Calculated properties

bare a-Al2O3, surface O atom (bonded to 2 Al, and to W of the adsorbate; 0.1 Å above the adsorbate-free surface's top heavy atom) beside reacted WF6 (split into F5W (on Al and O) and F (on Al)), surface coverage 0.90 nm⁻² by r²SCAN+rVV10 (remark: one small patch, and a learned potential made the glass; other products may be lower) -> shortest bond length O-Al 1.77 Å, longest bond length O-Al 1.90 Å, bond length O-W (to the adsorbate) 2.02 Å